With r²SCAN, we obtain for the neutral point defect Va_F in BaAlF₅ (P2₁2₁2₁) (site 4a at 0.11 0.65 0.33, F-rich) a formation energy of 6.98 eV.
Calculations on a neutral O vacancy in Ba2YFe3O8 (P4/mmm) (site 2h at 0.5 0.5 0.32, O-rich) with r2SCAN+U yield a formation energy of 3.76 eV.
With r²SCAN, we obtain for the neutral point defect Va_Pt in CaPtSi₃ (I4mm) (Pt-rich) a formation energy of 3.80 eV.
With r²SCAN, we obtain for the neutral point defect Va_Si in Sn₆SiO₈ (P6₃mc) (Si-rich) (remark: Another defect let the crystal relax to a form that is 5 meV per atom lower, so the crystal is unstable at 0 K) a formation energy of 10.52 eV.
Calculations on the neutral point defect Va_Sn in Remeika phase Sr₃Rh₄Sn₁₃ (site 2a at 0 0 0, Sn-rich) with r²SCAN yield a formation energy of -0.02 eV.
With r²SCAN, we obtain for a neutral La vacancy in LaNi2B2C (I4/mmm) (La-rich) a formation energy of 4.48 eV.
Calculations on the neutral point defect Va_S in Ag₂Ga₂SeS₃ (C2) (site 4c at 0.25 0.23 0.29, S-rich) with r²SCAN yield a formation energy of 2.54 eV.
With r²SCAN, we obtain for a neutral Cl vacancy in Li6Zr6HCl18 (P1) (site 1a at 0.03 0.75 0.88, Cl-rich) a formation energy of 3.49 eV.
Calculations on the neutral point defect Va_Mg in ordered Mg₀.₂Cd₀.₈S (I-4) (Mg-rich) with r2SCAN+rVV10 yield a formation energy of 6.02 eV.
With r2SCAN+U, we obtain for the neutral point defect Va_O in manganosite (MnO) (O-rich) a formation energy of 5.29 eV.
Calculations on a neutral Mn vacancy in FeB-type MnB (Pnma) (Mn-rich) with r²SCAN yield a formation energy of 2.96 eV.
With r2SCAN+rVV10, we obtain for the neutral point defect Va_Ti in TiS₃ (P2₁/m) (Ti-rich) (remark: ends as S on Ti's site beside a vacancy of S) a formation energy of 6.66 eV.
Calculations on the neutral point defect Va_O in Mg₂VO₃ (Immm) (site 2d at 0.5 0 0.5, O-rich) with r2SCAN+U yield a formation energy of 6.68 eV.
Calculations on the neutral point defect Va_Si in ordered TiGe₀.₅Si₁.₅ (C222₁) (site 4b at 0 0.09 0.25, Si-rich) with r²SCAN yield a formation energy of 2.14 eV.
With r2SCAN+rVV10, we obtain for the neutral point defect Va_O in C₂₀H₁₂CuN₂O₄ (C2/c) (site 8f at 0.09 0.48 0.22, O-rich) a formation energy of 4.08 eV.
Calculations on the neutral point defect Va_O in Sr₂CaWO₆ (P2₁/c) (site 4e at 0.36 0.03 0.27, O-rich) with r²SCAN yield a formation energy of 6.44 eV.
Calculations on the neutral point defect Va_O in ordered Mg₀.₇₅Zn₀.₂₅O (Cm) (site 2a at 0.3 0 0.3, O-rich) with r²SCAN yield a formation energy of 5.21 eV.
Calculations on the neutral point defect Va_Nb in Ba₂AlNbO₆ (Fm-3m) (Nb-rich) with r²SCAN yield a formation energy of 15.44 eV.
With r²SCAN, we obtain for a neutral Ge vacancy in WGe2 (I4/mmm) (Ge-rich) a formation energy of 0.94 eV.
Calculations on a neutral Ba vacancy in 6H-BaRuO3 (P63/mmc) (site 4f at 1/3 2/3 0.09, Ba-rich) with r²SCAN yield a formation energy of 6.21 eV.
Calculations on a neutral P vacancy in alpha-RuP4 (P21/c) (site 4e at 0.22 0.19 0.75, P-rich) with r²SCAN yield a formation energy of 3.05 eV.
Calculations on the neutral point defect Va_Ru in RuSiP₃O₁₁ (R-3c) (Ru-rich) with r²SCAN yield a formation energy of 3.87 eV.
With r²SCAN, we obtain for the neutral point defect Va_O in SrTiO₃ (Imma) (site 8g at 0.25 0.51 0.25, O-rich) a formation energy of 5.06 eV.
Calculations on the neutral point defect Va_Al in Ti₆PdAl₃ (P2₁/m) (site 2e at 0.6 0.25 0.74, Al-rich) with r²SCAN yield a formation energy of 2.66 eV.
With r²SCAN, we obtain for a neutral Nb vacancy in Ca7Ge2NbN9 (P21/m) (Nb-rich) a formation energy of 8.15 eV.
With r²SCAN, we obtain for a neutral Mg vacancy in Mg2VO3(PO4) (Cm) (Mg-rich) a formation energy of 10.14 eV.
With r²SCAN, we obtain for the neutral point defect Va_Ru in RuIr₃O₈ (Immm) (Ru-rich) a formation energy of 4.76 eV.
With r²SCAN, we obtain for the neutral point defect Va_O in LaNbO₃(TeO₃) (P-1) (site 2i at 0.0 0.1 0.79, O-rich) a formation energy of 3.15 eV.
With r²SCAN, we obtain for the neutral point defect Va_O in anatase TiO₂ (O-rich) a formation energy of 4.40 eV.
Calculations on the neutral point defect Va_Tl in TlTaOBr₂Cl₂ (C2) (Tl-rich) with r2SCAN+rVV10 yield a formation energy of 2.85 eV.
Calculations on a neutral Ag vacancy in Ag2MgSiTe4 (I-42m) (Ag-rich) with r2SCAN+rVV10 yield a formation energy of 0.30 eV.
Calculations on the neutral point defect Va_Zn in Zr₄Zn₂N (Fd-3m) (Zn-rich) with r²SCAN yield a formation energy of 1.51 eV.